r2SCAN+rVV10 gives SF6 adsorbed on bare Co(0001) (coverage 1.19 per nm², intact) (remark: at best metastable, as a reacted form is lower in r2SCAN+rVV10) a minimum non-bonding separation of adsorbate F from surface Co of 3.12 Å and a largest change in d(S–F) from the free to the adsorbed molecule of 0.006 Å.
DFT (r2SCAN) predicts that an O atom (bonded to 1 In, 1 Ga and 1 Zn; 3.18 Å from the defect) at an O vacancy holding one H (charge +1; as H on metal; the missing O was bonded to 2 In and 1 Ga; nearest metals Ga at 1.8 Å, In at 2.3 Å, In at 2.4 Å, Ga at 3.3 Å and In at 3.4 Å) in low-density a-InGaZnO$_{4}$ (ρ = 5.24 g/cm³) (remark: such values missed their lab check; a learned potential made the glass) has a NQCC C_Q for ¹⁷O of 5.16 MHz and a η$_{Q}$ of 0.03.
transition-state theory on rev-vdW-DF2//r2SCAN+rVV10 (no better than guessing on published processes) gives the initial uptake of RuO4 after the inhibitor butylphosphonic acid (100 Pa; a layer with a one-molecule gap in each cell wherever it stays, which leaves SiOCH with none) on bare Cu(111) versus methylated amorphous SiO2 (a model of SiOCH), with 2.8 Si-CH3 and 1.4 OH per nm² (precursor at 10 Pa) (remark: this method missed its lab check on sticking probabilities; first steps on ideal surfaces, not a film's selectivity; one patch of a glass that a learned potential made; the limits are for a further step that takes 1 s or no time; the slab may have a lower form; this approach missed its lab check on selectivity; uptake on Cu(111) is rough; uptake on SiOCH may be too low) a lower estimate of log10 of the relative uptake rate, Cu(111) vs. SiOCH, at T = 350 °C of 2.1 and an orders of magnitude by which uptake on Cu(111) is faster than on SiOCH at 350 °C, upper limit of 4.7.
rev-vdW-DF2 gives an ordered monolayer of the thiol C6H6S (R-SH → RS* + H*, R = phenyl, H* on a surface anion) on clean α-Al$_{2}$O$_{3}$(0001) surface (3.41 × 10¹⁴ molecules/cm², 2 per cell) (remark: this kind of calculation missed its lab check; such tilts were far too large) an average cant angle of the tails, measured from the surface normal of 62.5 deg.
scalar-relativistic r2SCAN predicts that the gallium–technetium neutral-atom pair in isolation (most stable electronic state found, plus sign indicates excess positive charge on the Tc side) has an electric dipole moment μ(r = 2.2 Å) of 0.59 D.
transition-state theory on RPBE//r2SCAN+rVV10 predicts that the reaction Si2H6(g) → Si2H5* + H* (dissociative adsorption) at the two atoms of one dimer (bare Si and bare Si) on clean Si(001)-2×1 with one As atom just underneath the site (surface cell area 2.36 nm²) (remark: r2SCAN+rVV10 missed its lab check on barriers; a lower path may exist; its electronic state is in doubt) has a log₁₀ of the rate of crossing the barrier from the gas, per free site, in s⁻¹, at p = 1 Torr and T = 400 °C of -2.8, a log₁₀ of the rate of crossing the barrier from the gas, per free site, in s⁻¹, at p = 1 Torr and T = 600 °C of -1.7, a log₁₀ of the rate of crossing the barrier from the gas, per free site, in s⁻¹, at p = 1 Torr and T = 800 °C of -0.9 and a log₁₀ of the rate of crossing the barrier from the gas, per free site, in s⁻¹, at p = 1 Torr and T = 1000 °C of -0.4.
DFT (r2SCAN) gives wurtzite Al$_{0.75}$Sc$_{0.25}$N with 12.5% Mg on the cation sublattice compensated by V_N on 4.17% of N sites (zero stress, one Al$_{30}$Sc$_{12}$Mg$_{6}$N$_{46}$ SQS supercell, coherent switching path through the planar layered-hexagonal structure) a half the switched polarization along c of 100.6 μC/cm².
HSE06-D3(BJ)//r2SCAN+rVV10 predicts that the reaction O-H* + HfCl4 → O-HfCl3* + HCl on amorphous Si$_{2}$N$_{2}$O (1.7 NH$_{2}$/nm², 3.4 OH/nm², 3.4 NH/nm²) (1.18 nm² surface unit cell) (remark: r2SCAN+rVV10 missed its lab check on barriers; includes a surface proton's move; its edge-sharing tetrahedra may be unusually reactive; one patch of a glass that a learned potential made; the saddle may be that of another motion; the slab has a lower form) has a barrier height measured from the adsorbed state of 1.00 eV.